DFT results

At the r²SCAN level, tetragonal cesium superoxide (space group I4/mmm) shows a computed bandgap of 0.00 eV.
According to GGA-PBE, Sr₂AgAuBi₂ (space group P6̄m2) (remark: doubtful) has a C44 of 14.97 GPa, a Poisson's ratio (Voigt–Reuss–Hill average) of 0.365, a longitudinal acoustic velocity (polycrystalline average) of 2.546 km s⁻¹, an isotropic aggregate VS of 1.175 km s⁻¹ and a Debye temperature from elastic constants of 125.7 K.